DFT results

Calculations on the band of the C-C stretch of CH bonded to two C and Ru (mixed with the bend of CH bonded to two C and Ru; the higher in wavenumber of 2 such; 2 modes per cell) at the reacting site after the step N-H* + RuCp2 → N-Ru(C5H5)* + CpH on β-Si3N4(0001) with 6.0 NH2 and 6.0 NH per nm² (1.5 nm² cell) with PBEsol (remark: not checked against measurements; the product may have lower forms) yield an IR intensity per cell from the dynamic dipole normal to the surface of 1.4 km/mol.
Calculations on the band of the O-H stretch of weakly hydrogen-bonded OH bonded to Hf and Si (one mode per cell) at the reacting site after the step Ga-O-H* + HfCl4 → Ga-O-HfCl3* + HCl (earlier: GaMe3 binds at O-H and loses Me as CH4, then H2O replaces the grafted group's Me with OH, releasing CH4 (twice)) on Q³ α-cristobalite SiO2(101) surface (4.9 SiOH nm⁻²) (simulation cell of 1.6 nm²) with PBEsol (remark: not checked against measurements; another conformer than in r2SCAN+rVV10; the product may have lower forms) yield an IR intensity per cell from the dynamic dipole normal to the surface of 28 km/mol.
Calculations on the band of the Si-H stretch of SiH bonded to three Si (3 modes per cell) beside the reacting site before the step SiHCl3(g) → SiHCl2* + Cl* (at two bonded surface atoms (bare Si and bare Si)) on otherwise H-saturated Si(110) surface (simulation cell of 1.3 nm²) with PBEsol (remark: not checked against measurements) yield an IR intensity per cell from the dynamic dipole normal to the surface of 21 km/mol.
With PBEsol, we obtain for the band of the bend of OH bonded to Ga and In (the 2nd highest in wavenumber of 3 such; one mode per cell) at the reacting site after the step O-H* + O-SiH2(NEt2)* → (O)2SiH2* + HNEt2 (earlier: SiH2(NEt2)2 binds at O-H and loses NEt2 as HNEt2) on amorphous InGaZnO4 surface model (OH coverage = 6.9 nm⁻²) (simulation cell of 1.2 nm²) (remark: not checked against measurements; one small patch, and a learned potential made the glass; the product may have lower forms; rough, from few k-points) an integrated IR absorption intensity per cell, summed over both in-plane polarisations of 260 km/mol.
With rev-vdW-DF2, we obtain for the band of the symmetric N-C stretch of CH3 bonded to N (5 modes per cell) at the reacting site after the step Ta(NMe2)5 → Ta(NMe2)4* + NMe2* on bare Ru(0001) (1.0 nm² cell) (remark: not checked against measurements; the product may have lower forms) an IR intensity per cell from the dynamic dipole normal to the surface of 62 km/mol.